With r²SCAN+rVV10, we obtain for AgPt2Se3 (P-3m1) a modulus of elasticity in shear of 26 GPa and a Young's modulus E of 69 GPa.